compound	symmetry	system	theory	remark	result
amorphous SiO2 with 4.1 OH/nm²	-	reaction [C4H12NSi]* + Ru(dmbd)(CO)3 → [C4H12NSi]Ru(dmbd)(CO)2* + CO (Ru(dmbd)(CO)3 = tricarbonyl(2,3-dimethylbutadiene)ruthenium) at a full inhibitor layer of bis(dimethylamino)dimethylsilane (bound by SiMe2(NMe2)2 + H* → SiC4H12N* + C2H7N; 2.1 per nm²), less one molecule per cell,, 1.45 nm² surface unit cell	ωB97M-V//r2SCAN+rVV10	not checked against measurements; a higher saddle may lie on the way; an unconfirmed saddle; one patch of a glass that a learned potential made; the reference layer relaxed to a lower form; the slab has a lower form	transition-state energy relative to the separated reactants 1.19 eV; activation energy from the adsorbed state 1.95 eV
Y3PbC	Pm-3m, cubic	after r2SCAN structural relaxation	HSE06 + Boltzmann transport with a constant relaxation time	the same calculation in r2SCAN missed its lab check on Hall coefficients for a constant mean free path	normal Hall coefficient at 295 K (low field, negative for n-type conduction) -9.64 ×10⁻¹⁰ m³/C
amorphous InGaZnO4	-	O atom (neighbours Ga at 1.76 Å (which has 4 O), In at 1.99 Å (4 O); 3.55 Å from the defect) at an O vacancy holding one H (charge -1; as H on metal; the missing O was bonded to 2 In and 1 Zn; nearest metals In at 1.9 Å, Zn at 2.2 Å, In at 2.2 Å, Ga at 3.3 Å and Ga at 3.6 Å)	r2SCAN ΔSCF	not checked against measurements; a learned potential made the glass; it may ionize in a larger cell; metals trap two of the electrons, and in HSE06 such forms are almost never as stable as charge +1; includes a lasting rearrangement of the glass; without the cell's charged background, about 0.2 eV higher per unit of positive charge	ΔBE(O 1s) relative to the O mean in the defect-free film -0.93 eV
hydroxylated m-HfO2(-111) with terminal and bridging OH coverages of 2.3 and 2.3 nm⁻²	-	C atom (in C2H5S; bonded to 3 H and C) of the adsorbed product of the step OH* + EtSH → SEt* + H2O, adsorbed at a surface density of 0.76 × 10¹⁴ per cm²	r2SCAN ΔSCF on r2SCAN+rVV10 geometries	its lab check passed, but had no case like this; the product may have lower forms	C 1s BE (vs. E_vac of the adsorbate-free surface, one-point calibration to experiment) 289.66 eV
vacant O site near the interface of (001)-oriented monoclinic HfO2 on amorphous SiO2	-	2.2 Å into the amorphous SiO2 from interface 1, total charge 0, reaction: among the atoms of Si-Si + HF, a step that breaks Hf-F, O-Si, Si-F, Si-O and Si-H and forms Si-H and Si-F	RPBE	one path at one site in one model; a more direct path may be much lower; not checked against measurements	forward activation energy 1.64 eV; reverse barrier 0.37 eV
clean Mo(110)	-	MoOCl4 adsorbed on a full inhibitor layer of (dimethylamino)trimethylsilane (bound by SiMe3(NMe2) → SiC5H14N* + ½ H2; 2.0 per nm²), 1.54 nm² surface unit cell	r2SCAN+rVV10	not checked against measurements; the inhibitors move aside, over an unknown barrier	molecular adsorption energy (negative if bound) -3.45 eV
diamond cubic Si	Fd-3m, cubic	Sb_Si–N_i, charge +1, spin 1/2, about Cs symmetry, nucleus: N with 3 Si at 1.73 to 1.77 Å, part of the defect, 1.73 Å from the atom with the most spin	HSE06 hybrid DFT	sensitive to the k-mesh; rough, as it's sensitive to the k-mesh	isotropic ¹⁴N hfcc 4.20 MHz; dipolar hyperfine coupling T of ¹⁴N (A∥ = A_iso + 2T) 1.05 MHz
amorphous Al2O3 with 7.2 OH/nm²	-	Mo(CO)6 adsorbed on a full inhibitor layer of (dimethylamino)dimethyl(octyl)silane (bound by SiMe2(nOct)(NMe2) + H* → SiC10H23* + C2H7N; 2.7 per nm²), less one molecule per cell,, 1.11 nm² surface unit cell, gas-phase pressure of 10 Pa	transition-state theory on r2SCAN+rVV10	not checked against measurements; one patch of a glass that a learned potential made; the slab has a lower form; with estimated vibrations	log10 of the equilibrium fractional coverage by the intact molecule at 250 °C, ignoring reactions -7.9
the reaction AlH(CH3)2Cl* + Rh(CO)2* → Rh(CH3)(CO)2* + AlH(CH3)Cl* on Al/Rh-terminated RhAl(110)	-	-	RPBE//rev-vdW-DF2	this method puts whole depositions too far uphill; a bond is so stretched that an adsorbate may be little more than its pieces	reaction energy for separately adsorbed reactants and products 0.09 eV
vacancy-compensated Al-doped Pca2₁ ZrO2, Al on 6.25% of cation sites and vacancies on 1.56% of O sites	-	stress-free, Zr30Al2O63 SQS supercell, one configuration	HSE06 hybrid DFT	not checked against measurements	tr(ε_∞)/3 4.58
first activated complex formed as HF splits the germanium–silicon bond of GeH(SiH3)(OH)-SiH3 (a cluster mimicking SiGe) in aqueous solution	-	3 further explicit waters, etchant at 1 mol/L, associative path; at this point: Ge-F forms and 4 H transfers	B3LYP-D4/C-PCM	-	r(Ge–Si_leaving) 2.387 Å; modulus of the imaginary frequency ω_i 488 cm-1; length of the forming Ge–F bond 2.241 Å; angle between the forming bond and the leaving-group bond 85 degrees
Co substitutional at the Hf site of freestanding single-layer 1T-HfS2	-	-	r2SCAN+rVV10	such values missed their lab check	transition level ε(0/-1) measured from the VBM 0.39 eV; transition level ε(0/-1) measured down from the CBM 1.24 eV; (0/-1) charge transition level relative to the vacuum level -6.32 eV; transition level ε(-1/-2) measured from the VBM 1.61 eV; transition level ε(-1/-2) measured down from the CBM 0.02 eV; (-1/-2) charge transition level relative to the vacuum level -5.10 eV
loss of one H atom from adsorbed CH2OH to the Ru(10-15) surface, leaving HCHO* and H*	-	-	rev-vdW-DF2	this method missed its lab check	E_TS − E_IS, with the adsorbed reactant as initial state 0.58 eV
rock-salt NbC	Fm-3m	r2SCAN structure	LAK	-	ρ₀λ product (constant mean free path approximation) 7.16 ×10⁻¹⁶ Ω m²
gas-phase reaction NbOCl3 → NbOCl2 + Cl	-	-	a collision-limit estimate on ωB97M-V//PBE0-D3(BJ)	not checked against measurements	log10 of an upper bound on the high-pressure rate constant in s⁻¹ at 200 °C -29.6; log10 of an upper bound on the high-pressure rate constant in s⁻¹ at 300 °C -21.4; log10 of an upper bound on the high-pressure rate constant in s⁻¹ at 400 °C -15.6
bare Rh(111)	-	surface Rh atom (bonded to 9 Rh, and to N of the adsorbate; 0.1 Å above the adsorbate-free surface's top heavy atom; one of 3 alike) beside intact adsorbed NO, coverage 1.01 per nm²	RPBE ΔSCF on r2SCAN+rVV10 geometries	-	binding energy E_b of the rhodium 3d5/2 level with respect to the Fermi energy after calibration to one experimental line 306.99 eV; XPS chemical shift of Rh 3d5/2 from the substrate component -0.23 eV
SiCl3N(CH3)2 adsorbed on CsCl-type RuSi(110) with Ru/Si termination	-	-	optB88-vdW//rev-vdW-DF2	the same calculation in rev-vdW-DF2 missed its lab check	surface binding energy of the adsorbate, E_b (negative if bound) -0.82 eV; formation energy w.r.t. CH4(g), NH3(g), SiH4(g), HCl(g) and H2(g) -2.04 eV
an adatom of O on free-standing monolayer WS2 (2H) under 4% biaxial tension	-	-	rev-vdW-DF2	-	favored charge state with the Fermi energy at the gap centre 0.00 e
diamond-cubic Ge	-	point defect Ta_Ge, charge state -1, 2 unpaired electrons, free-carrier scattering neglected, defect concentration 1 × 10²⁰ cm⁻³	HSE06 (partly with r2SCAN force constants) + T-matrix and Boltzmann transport	the same calculation in r2SCAN missed its lab check on dopants that give free carriers; leaves out scattering by the defect's spin or reorientation; from a small supercell, whose images affect the defect strongly	k_L (T = 300 K, boundary scattering length 20 nm) 6.55 W m⁻¹ K⁻¹; k_L (T = 300 K, boundary scattering length 100 nm) 12.0 W m⁻¹ K⁻¹; k_L (T = 300 K, boundary scattering length 1000 nm) 19.4 W m⁻¹ K⁻¹
amorphous In-Ga-Zn-O (In:Ga:Zn = 1:1:2)	-	O atom (bonded to 1 In, 1 Ga and 1 Zn; 3.05 Å from the defect) at interstitial H (charge -1; as a hydroxyl; nearest metals In at 2.5 Å, In at 2.6 Å, Zn at 2.6 Å, Zn at 2.8 Å and In at 2.9 Å)	HSE06 on r2SCAN geometries	such values missed their lab check; a learned potential made the glass; metals trap two of the electrons, and in HSE06 such forms are almost never as stable as charge +1	C_Q(¹⁷O) 4.39 MHz
amorphous In-Ga-Zn oxide (In:Ga:Zn = 3:1:2)	-	O atom (neighbours Zn at 2.04 Å (which has 5 O), Zn at 2.08 Å (5 O), In at 2.13 Å (4 O), In at 2.18 Å (6 O); 2.88 Å from the defect) at an O vacancy (charge +1; the missing O was bonded to 3 In; nearest metals In at 2.1 Å, In at 2.3 Å, In at 3.0 Å, Zn at 3.4 Å and Zn at 3.4 Å)	LAK on r2SCAN geometries	not checked against measurements; a learned potential made the glass; it may ionize in a larger cell; this form is never the stable one in HSE06	isotropic hyperfine interaction constant of the ¹⁷O nucleus -43.3 MHz; smallest-magnitude principal value of the ¹⁷O hyperfine tensor -35.3 MHz; intermediate-magnitude principal value of the ¹⁷O hyperfine tensor -35.6 MHz; ¹⁷O hyperfine principal value (largest in magnitude) -58.8 MHz
vacuum-separated ZrO2 (011) slab containing 8 cation planes and constructed from the non-centrosymmetric orthorhombic structure (space group Pca2_1)	-	polar axis [001], NH occupying surface O sites at a coverage of 3 per 38 Å² on each face	r2SCAN+rVV10	not checked against measurements; includes the effect of the field from its faces' net charge; it may have no barrier to the lower form; only metastable	excess stress per surface in the direction of the 5.27 Å cell edge (positive values tensile) 1.14 N/m; excess stress per surface transverse to the 5.27 Å cell edge (positive values tensile) 5.75 N/m; magnitude of the excess stress σ_xy per face (x along the 5.27 Å cell edge) 0.26 N/m
surface reaction SiHBr2_ads → SiBr2_ads + H_ads on C54-type TiSi2(131) terminated by both Si and Ti atoms (axis convention a < b < c)	-	-	rev-vdW-DF2	this method missed its lab check; a reactant or product has no intact minimum	E_TS − E_IS, with the adsorbed reactant as initial state 0.76 eV